gaseous Mo(CNMe), name: (methyl isocyanide)molybdenum / binary-encounter-Bethe (BEB) theory on G0W0 levels//ωB97X-D3(BJ) (remark: not checked against measurements; a ground state's spin is unsure) / peak electron-impact TICS 15.3 Å² / electron energy at the ionization cross section maximum 64 eV
gaseous Nb(OH)2, name: dihydroxoniobium / binary-encounter-Bethe (BEB) theory on G0W0 levels//ωB97X-D3(BJ) (remark: not checked against measurements) / peak electron-impact TICS 10.5 Å² / electron energy at the ionization cross section maximum 74 eV
gaseous AlMe(OH2), name: aqua(methyl)aluminium / binary-encounter-Bethe (BEB) theory on Hartree-Fock orbitals with an ωB97M-V threshold (remark: this method missed its lab check) / peak electron-impact TICS 9.79 Å²
gaseous Al(OH), name: hydroxoaluminium / binary-encounter-Bethe (BEB) theory on G0W0 levels//ωB97X-D3(BJ) (remark: this method missed its lab check) / peak electron-impact TICS 5.59 Å²
gaseous SnClI, name: chloroiodotin / binary-encounter-Bethe (BEB) theory on Hartree-Fock orbitals with an ωB97M-V threshold (remark: this method missed its lab check) / peak electron-impact TICS 12.6 Å²
gaseous GaHBr2, name: dibromohydridogallium / binary-encounter-Bethe (BEB) theory on G0W0 levels//ωB97X-D3(BJ) (remark: this method missed its lab check) / peak electron-impact TICS 11.6 Å²
gaseous Si(allyl)Me3, name: (allyl)trimethylsilane / binary-encounter-Bethe (BEB) theory on G0W0 levels//ωB97X-D3(BJ) (remark: this method missed its lab check) / peak electron-impact TICS 21.4 Å²
gaseous PHCl, name: chlorohydridophosphorus / binary-encounter-Bethe (BEB) theory on Hartree-Fock orbitals with an ωB97M-V threshold (remark: this method missed its lab check) / peak electron-impact TICS 7.13 Å²
gaseous SiBr(OMe)3, name: bromotrimethoxysilane / binary-encounter-Bethe (BEB) theory on Hartree-Fock orbitals with an ωB97M-V threshold (remark: this method missed its lab check) / peak electron-impact TICS 18.4 Å²
gaseous BiH2, name: bismuth dihydride / binary-encounter-Bethe (BEB) theory on G0W0 levels//ωB97X-D3(BJ) (remark: this method missed its lab check) / peak electron-impact TICS 6.33 Å²
gaseous MoI4, name: molybdenum tetraiodide / binary-encounter-Bethe (BEB) theory on G0W0 levels//ωB97X-D3(BJ) (remark: not checked against measurements) / peak electron-impact TICS 27.7 Å² / electron energy at the ionization cross section maximum 54 eV
gaseous SiH2(nPr), name: dihydrido(propyl)silicon / binary-encounter-Bethe (BEB) theory on G0W0 levels//ωB97X-D3(BJ) (remark: this method missed its lab check) / peak electron-impact TICS 13.4 Å²
gaseous InH2Cl, name: chlorodihydridoindium / binary-encounter-Bethe (BEB) theory on G0W0 levels//ωB97X-D3(BJ) (remark: this method missed its lab check) / peak electron-impact TICS 8.69 Å²
gaseous OsCp2, name: bis(cyclopentadienyl)osmium / binary-encounter-Bethe (BEB) theory on G0W0 levels//ωB97X-D3(BJ) (remark: not checked against measurements) / peak electron-impact TICS 33.3 Å² / electron energy at the ionization cross section maximum 68 eV
gaseous Si(OMe)3(OCH2CF3), name: trimethoxy(2,2,2-trifluoroethoxy)silane / binary-encounter-Bethe (BEB) theory on G0W0 levels//ωB97X-D3(BJ) (remark: this method missed its lab check) / peak electron-impact TICS 25.3 Å²
gaseous TaHCl, name: chlorohydridotantalum / binary-encounter-Bethe (BEB) theory on G0W0 levels//ωB97X-D3(BJ) (remark: not checked against measurements; a ground state's spin is unsure) / peak electron-impact TICS 10.3 Å² / electron energy at the ionization cross section maximum 60 eV